{"compound": "amorphous InGaZnO4 quenched at 270 K/ps", "system": "Zn atom (neighbours O at 1.89, 2.01, 2.01 and 2.14 Å; nearest metal Zn at 2.72 Å; 2.88 Å from the defect) at interstitial H (charge +1; as a hydroxyl; nearest metals In at 2.6 Å, In at 2.7 Å, In at 2.8 Å, Ga at 2.8 Å and Zn at 2.9 Å)", "method": "r²SCAN", "remark": "not checked against measurements; a learned potential made the glass; includes a lasting rearrangement of the glass; without the cell's charged background, about 0.2 eV higher per unit of positive charge; with the core hole its sign may differ", "initial-state Zn 1s binding-energy shift (relative to its element's mean in the defect-free film) [eV]": 0.40, "initial-state Zn 1s binding-energy shift (relative to the same atom without the defect) [eV]": 0.50}